At the r2SCAN level, FeNi₁₂As₃ in P4/mmm, #123 shows a magnetization M of 0.57 Bohr magnetons per atom. According to r²SCAN+U+rVV10, Rb₃K₃CrBr₈ in C2/m, #12 has a magnetization M of 0.27 Bohr magnetons per atom.